| Formula | Symmetry | Case | Functional | Ionization energy [eV] |
|---|---|---|---|---|
| Ba2Sr4Ge3N4 | Ccce | (100) surface | DFT-r2SCAN | 2.3 |
| InAl3P4 | I-42m | (102) surface | DFT-r2SCAN | 5.9 |
| SrCuP3 | P212121 | (001) facet | DFT-r2SCAN | 2.9 |
| AlOF (aluminum fluoride oxide) | Pmn21 | (010) facet | DFT-r2SCAN | 7.5 |
| BeGa2O4 | I-42d | (101) surface | DFT-r2SCAN | 6.6 |
| C14H24 | C2/m | (001) surface | r2SCAN+rVV10 | 4.8 |
| BS (boron monosulfide) | P63/mmc | (0001) facet | r2SCAN+rVV10 | 5.8 |
| Fe2VSe3 | P21/m | (10-1) facet | r2SCAN+rVV10 | 5.1 |